Q: What does r2SCAN give for a Ga atom (bonded to 4 O; 3.71 Å from the defect) at an O vacancy holding one H (charge +1; as H on metal; the missing O was bonded to 2 Ga and 2 Zn; nearest metals Ga at 1.8 Å, Ga at 1.9 Å, Zn at 2.6 Å, Zn at 3.3 Å and Zn at 3.6 Å) in amorphous InGaZnO4 of low density (5.24 g/cm³) (remark: such values missed their lab check; a learned potential made the glass)?
A: The ⁷¹Ga C_Q is -11.8 MHz and the quadrupolar asymmetry parameter ηQ is 0.23.